formula; space group; system; theory; PBEsol energy above the lower-energy polymorph reported for this attempt [meV/atom]
Rh2As; Pnma, no. 62; compare: structure; PBEsol against the same structure; 62
NiAl; P213; compare: structure; PBEsol against the same structure; 29
Na2ZnO2; Ibam, no. 72; compare: structure; PBEsol against the same structure; 25
BaRh2Zn; R-3m, no. 166; compare: structure; PBEsol against the same structure; -15